Q: What does PBE+D3(BJ) give for a sheet of monoclinic arsenic(III) selenide (As2Se3) [P2_1/c] (2 ML)?
A: The EA is 4.0 eV.

Task: estimate the PBE+D3(BJ) result for the P_C defect (site 2 of 4) in 8H-carborundum (12.5% P doping) (remark: doubtful).
Answer: total spin moment ms of the cell 0.200 μB and largest on-site spin moment 0.015 μB

Task: estimate the HSE06@PBE result for the (010) surface of HfZrO4 [Pmmn] (5.4 Å film).
Answer: EA 1.7 eV

Task: estimate the GGA-PBEsol result for orthorhombic MgTaVO6 [Amm2].
Answer: ΔHf -2.6 eV per atom

Task: estimate the GGA-PBEsol result for the (010) monoclinic KY2AgO4 surface [C2/m] (5.1 Å thick film).
Answer: avg. NN distance rNN 2.201 Å, slab thickness between the outermost nuclei 3.566 Å and separation of the closest pair of atoms 2.081 Å

Task: estimate the GGA-PBE result for monoclinic RbAuBr3 [C2/m].
Answer: unit-cell parameter a 12.92 Å, unit-cell edge length b 7.491 Å, c-axis lattice parameter 8.507 Å, ρ 4.743 g/cm^3, avg. NN distance rNN 2.699 Å and angle between the a and c axes of the conventional cell 117.4 °

Task: estimate the GGA-PBEsol result for Zr substituting for Hf (site 1 of 3) in Hf5TiN6 [P4/mmm] (20% Zr).
Answer: near-Fermi-level density of states (DOS, window half-width ≈ 0.4 eV) 0.338 states/eV per atom

Task: estimate the SevenNet-0 (machine-learned potential) result for cubic calcium pyrotantalate (Ca2Ta2O7) [Fd-3m].
Answer: ΔHf -3.1 eV per atom

Task: estimate the HSE06@PBE result for monoclinic Ga2AlSb3 [Cm].
Answer: calculated widest band gap in the vicinity of the Fermi level 1.199 eV and calculated energy gap between occupied and unoccupied states 1.199 eV

Q: What does PET-OMAD-S (machine-learned potential) give for hexagonal AgBiBa6N2 [P-6m2] (remark: doubtful: the cell and its end members may not have kept one structure)?
A: The formation energy referenced to the P63/mmc phases of BiBa3N and AgBa3N is 14.18 meV per atom.

Task: estimate the GGA-PBE result for the (001) surface of nisbite (nickel diantimonide) (5.8 Å thick film).
Answer: E_surf 0.9 J/m^2

Q: What does r2SCAN+rVV10 give for the (100) tetragonal CaPd2As2 surface [I4/mmm] (4.3 Å thick film)?
A: The electron work function is 4.2 eV.

Task: estimate the GGA-PBEsol result for the (11-20) rhombohedral Mg4SiGe surface [R-3m] (6.7 Å thick film).
Answer: E_surf 0.9 J/m^2

Q: What does SevenNet-l3i5+D3(BJ) (machine-learned potential) give for the (11-20) surface of CdAs2O6 [P-31m] (4.9 Å film)?
A: The E_surf is 1.0 J/m^2.

Q: What does GGA-PBE give for the (010) surface of HfTiSi4 [Amm2] (5.4 Å film)?
A: The electron work function is 4.5 eV.

Q: What does GGA-PBEsol give for the (001) pseudobrookite-type magnesium dititanate surface (5.0 Å thick film)?
A: The EA is 3.2 eV.

Q: What does GGA-PBEsol give for a (0001) film of In (about 8 Å thick, with Al for the outermost In)?
A: The near-Fermi-level density of states (DOS, window half-width ≈ 0.2 eV) is 0.474 states/eV per atom.

When bulk TiO2 (phase not stated) is measured, the band gap is 3.0 eV (298 K).
Q: What does GGA-PBEsol give for the (10-11) surface of hexagonal titania (TiO2) [P6_222] (3.9 Å thick film)?
A: The calculated electronic band gap is 2.7 eV.

Q: What does PW91 give for a neutral Mg-on-Ti antisite in normal spinel Mg2TiO4 [Fd-3m] (28-atom cell, from the pure elements) (remark: doubtful: it includes the strain energy of another functional's geometry)?
A: The defect formation energy is 6.9 eV.

Task: estimate the mBJ result for Cd substituting for Al in AlN [F-43m] (1 in 27).
Answer: total spin moment ms of the cell 1 μB and largest on-site spin moment 0.157 μB

Task: estimate the PET-OMAD-S (machine-learned potential) result for the neutral Vac_Ge defect in trigonal Pb3C2Ge [P3m1] (vs. pure elements, 24 atoms/cell).
Answer: defect formation energy -1.4 eV

Q: What does optB88-vdW give for the (010) surface of AgGaSeTe [Cm] (7.9 Å film) (remark: doubtful: it includes the strain energy of another functional's geometry)?
A: The E_surf is 0.3 J/m^2.

Q: What does GGA-PBE give for the (10-11) surface of Ni3S2 [R32] (4.1 Å film)?
A: The electron work function is 4.7 eV.

Q: What does GGA-PBE give for the (001) orthorhombic Cu3Zn2 surface [Immm] (13.3 Å thick film)?
A: The near-Fermi-level density of states (DOS, window half-width ≈ 0.2 eV) is 0.276 states/eV per atom.